Computed values

## Ta at the Σ5 (310)[001] symmetric tilt grain boundary in bcc W, taking the place of tungsten atoms, 6.3 solute atoms per square nanometre
r²SCAN results
shortest tantalum-tungsten distance: 2.74 Å
shortest Ta-Ta contact: 3.17 Å
Bader charge on the tantalum solute: 0.77 e
solute-induced expansion normal to the boundary (relative to the clean boundary): 0.10 Å